Computed values

hydroxyl-covered monoclinic HfO₂(001) with a bridging OH density of 7.6 × 10¹⁴ cm⁻², surface Hf atom (bonded to 6 O, and to F of the adsorbate; 1.1 Å below the adsorbate-free surface's top heavy atom) beside reacted hexafluorobutadiene (turned into C4HF6 (with H from the slab, on Hf and O)), coverage 0.95 per nm² by PBEsol ΔSCF on r²SCAN+rVV10 geometries (remark: its lab check passed, but had no case like this; its calibration, in a metal, may not carry over; other products may be lower; less sure for a transition metal in a compound) => core-level Hf 4f7/2 binding energy (from the vacuum level of the adsorbate-free surface, calibrated to one measured line) 20.83 eV